DFT results

- gas-phase dissociation MoCl2(OMe)⁺ → MoCl(OMe) + Cl⁺: ωB97M-V//ωB97X-D3(BJ) (remark: not checked against measurements) E_diss at 0 K 9.14 eV
- slab model of the tetragonal HfO2 (101) surface (P42/nmc, free-standing, 5 cation layers), indexed in a 3.6 × 3.6 × 5.2 Å basis, double-sided NH3 adsorption, 1 per side per 45 Å² cell: one-shot HSE06 on r2SCAN+rVV10 orbitals and geometries (remark: not checked against measurements; it may have no barrier to the lower form; only metastable) γ_surf (mean of both faces, relative to the crystal and free NH3 at 0 K) 0.77 J m-2, relative energy (references: bulk monoclinic P21/c and free NH3, 0 K) 369.2 meV per cation, reaction energy per NH3 taken up by the bare film (negative if exothermic) -1.218 eV